First-principles data

- PtGaTaO6 (P42nm): r²SCAN nearest neighbours (Ga–O) 1.96 Å, nearest neighbours (Ta–O) 1.97 Å, nearest neighbours (Pt–O) 2.00 Å